Computed values

r2SCAN+D3(BJ)-ATM run on CsKGaCl5 (Imm2) finished: mean atomic volume = 31.5 Å³ per atom
GGA-PBEsol run on NaScS2 (P-3m1, trigonal) finished: mean atomic volume = 19.9 Å³ per atom
r²SCAN run on AlGaN2 (P-4m2, tetragonal), 3 + 3 superlattice finished: mean atomic volume = 10.9 Å³ per atom
r²SCAN run on GaBNP (P3m1, trigonal), -3% biaxial strain in the (10-10) plane finished: mean atomic volume = 11.2 Å³ per atom
HSE run on HfNbZnIn (P4mm, tetragonal) finished: mean atomic volume = 18.6 Å³ per atom
optB88-vdW run on Ti2Ru3IrAl2 (P4/mmm, tetragonal) finished: mean atomic volume = 14.2 Å³ per atom
r²SCAN run on In2B3P4As (R3m, rhombohedral) finished: mean atomic volume = 16.6 Å³ per atom
GGA-PBEsol run on BaAgS2 (P4/mmm, tetragonal) finished: mean atomic volume = 25.0 Å³ per atom